| Crystal | Symmetry | Method | Remark | Energy of formation [eV/atom] |
|---|---|---|---|---|
| tetragonal HfO8VZr2 | P-4m2, tetragonal | DFT-PBEsol | - | -3.19 |
| orthorhombic Al4CoNi2Ru | Pmmm, orthorhombic | rVV10 | doubtful: it includes the strain energy of another functional's geometry | -0.64 |
| MnFeC2O6 | R-3 | r2SCAN+rVV10 | - | -1.62 |
| Hf6ZrC4N3 | R3m | PET-OMat-S (machine-learned potential) | - | -1.38 |
| ZnIn2Te4 | I-4 | DFT-PBEsol | - | -0.32 |
| Sc5GaN6 | C2/m | PET-OMat-S (machine-learned potential) | - | -1.63 |
| hexagonal ordered NbGe0.5Sn0.5 | P-6m2, hexagonal | PET-MAD-S 1.6 (machine-learned potential) | - | -0.18 |
| As2Te | P4/nmm | PBE+D3(BJ) | - | 0.06 |
| cubic CeOS | F-43m, cubic | DFT-PBEsol | - | -2.20 |
| orthorhombic BNiPd | Pmn21, orthorhombic | DFT (r2SCAN) | doubtful: it includes the strain energy of another functional's geometry | -0.16 |
| Bi2LuAlO6 | P4/mmm | WC | doubtful: it includes the strain energy of another functional's geometry | -2.09 |
| Pb3Si3C2 | P3m1 | DFT (LDA) | - | 1.56 |
| cubic Ag2AlMg | Fm-3m, cubic | PET-OMAD-S (machine-learned potential) | - | -0.20 |
| PtGe2 | P6/mmm | vdW-DF-cx | doubtful: it includes the strain energy of another functional's geometry | 0.23 |
| orthorhombic CoFe3 | Pmm2, orthorhombic | PET-OMat-S (machine-learned potential) | - | 0.06 |
| rhombohedral CuF4Sc | R-3m, rhombohedral | SevenNet-0 (machine-learned potential) | - | -2.77 |